First-principles data

compound & symmetry & system & functional & remark & result \\
\hline
orthorhombic Bi8Zn3La4 & No. 42 & neutral missing Bi atom (site 2 of 3), 30-atom cell, from the pure elements & MACE-MPA-0 (machine-learned potential) & - & E_form 1.24 eV \\
Ir4Cr & - & (110) film, about 8 Å thick ({210} on the underlying cubic axes) & hybrid DFT (HSE06) & - & calculated VBM–CBM gap 0.00 eV \\
ZrTiO4 & P-421m & (100) surface, 4.7 Å film & DFT (LDA) & - & electron affinity (EA) 4.44 eV \\
monoclinic Al6AsSb5 (100) surface & No. 5 & 12.9 Å film & TPSS & - & electron affinity (EA) 4.18 eV \\
hexagonal Rh3W & No. 194 & Nb incorporated on the Rh sublattice, 1 in 18 & r²SCAN+rVV10 & doubtful: it includes the strain energy of another functional's geometry & substitution energy E_sub 0.52 eV \\
rhombohedral CrKSeTe & No. 160 & - & DFT-PBEsol & - & largest single-site spin moment (m_max) 3.033 μ_B \\
Nb3As2P & Imm2 & - & MACE-MPA-0 (machine-learned potential) & - & compression modulus 194 GPa \\
trigonal PbCa2I6 & No. 162 & neutral antisite Pb on the Ca sublattice, 27-atom cell & r²SCAN+rVV10 & - & calculated largest Eg near the Fermi energy 3.399 eV; calculated gap between the highest occupied and lowest unoccupied levels 3.399 eV \\
tetragonal AlIn4N5 & No. 119 & - & DFT (r2SCAN) & - & a-axis lattice constant 3.434 Å; unit-cell parameter c 24.45 Å \\
orthorhombic Ga2CuAsSe2 (010) surface & No. 36 & 10.3 Å film & PBEsol+D3(BJ) & doubtful: it includes the strain energy of another functional's geometry & surface energy 0.68 J/m2 \\
orthorhombic RuUB4 & No. 65 & neutral missing U atom, 24-atom cell & BEEF-vdW & - & electronic density of states near the Fermi level (within about 0.4 eV) 0.665 states/eV per atom; DOS spin polarization near EF 40.50 %; M_tot per cell 3.643 μ_B; largest single-site spin moment (m_max) 1.374 μ_B \\
tetragonal Cu2Ni2Co & No. 107 & - & MACE-MPA-0 (machine-learned potential) & - & volume 11.3 Å3/atom \\
trigonal Ti4ZrHfN6 & No. 156 & neutral antisite Hf on the Ti sublattice (site 1 of 4), 48-atom cell, from the pure elements & r²SCAN+SOC & doubtful: it includes the strain energy of another functional's geometry & E_form 0.09 eV \\
rhombohedral AuCa2O2Br (11-20) surface & No. 166 & 3.8 Å film & hybrid DFT (HSE06) & - & surface energy 0.60 J/m2 \\
tetragonal AcSbOSe2 & No. 129 & sheet, 2 layers & r²SCAN+D3(BJ) & - & workfunction 5.14 eV \\
trigonal Mo2Ti & No. 164 & - & DFT-PBEsol & - & E_f -0.14 eV per atom \\
ZrSeTe & C2/m & - & r²SCAN+D3(BJ) & - & volume 28.5 Å3/atom \\
tetragonal Zr3Se2 & No. 139 & C incorporated on the Se sublattice, 10% C & r²SCAN+SOC & - & electronic density of states near the Fermi level (within about 0.4 eV) 0.503 states/eV per atom \\
monoclinic Sn4MgSe5 & No. 12 & Ge incorporated on the Sn sublattice (site 2 of 2), 1 in 12 & optB88-vdW & - & electronic density of states near the Fermi level (within about 0.4 eV) 0.049 states/eV per atom \\
tetragonal PdPt2Ti2 & No. 127 & neutral missing Pd atom, 30-atom cell & DFT-PBEsol & - & electronic density of states near the Fermi level (within about 0.4 eV) 0.801 states/eV per atom \\
monoclinic HgCu2SiS2Te2 & No. 5 & Pb incorporated on the Cu sublattice, 1 in 8 & AM05 & doubtful: it includes the strain energy of another functional's geometry & substitution energy E_sub 0.78 eV \\
monoclinic BaPt2GeBi (100) surface & No. 11 & 9.5 Å film & DFT (r2SCAN) & - & surface energy 0.61 J/m2 \\
rhombohedral gold oxychloride & No. 148 & H incorporated on the O sublattice, 1 in 12 & PBEsol+D3 & - & M_tot per cell 0.999 μ_B; largest single-site spin moment (m_max) 0.192 μ_B \\
orthorhombic CuPdMg3 (100) surface & No. 63 & 8.9 Å film & DFT-PBEsol & - & workfunction 3.94 eV \\